Simulation summary

[r²SCAN+rVV10//rev-vdW-DF2] reaction AlCpCl2* → AlCpCl* + Cl* on Al-terminated RuAl(100) (remark: the same calculation in rev-vdW-DF2 missed its lab check; the top lies below the separated reactants or products): activation barrier from the adsorbed reactant = 0.49 eV, energy of the transition state relative to the gas-phase reactant = -1.93 eV
[r²SCAN-D4//ωB97X-D3(BJ)] the gas-phase ion-pair formation e⁻ + AgH → Ag⁺ + H⁻ + e⁻ (remark: not checked against measurements): thermochemical threshold energy at 0 K = 9.45 eV